Computed values

Task: estimate the r²SCAN, against HSE06's band edges result for the point defect Fe_Al in ordered CuIn0.5Al0.5Se0.5S1.5 (P1, #1).
Answer: acceptor energy level E_A measured from the top of the valence band 1.30 eV and depth of the deepest CTL from the closest band edge 0.57 eV